Computed values

Formula & System & Method & Remark & Enthalpy of mixing from the two-dimensional end members TiSSe and GeSSe of the same structure type [meV atom⁻¹] \\
\hline
Ti3GeS4Se4 & two-dimensional structure & PET-OMAD-S (machine-learned potential) & doubtful: the cell and its end members may not have kept one structure & 33.08 \\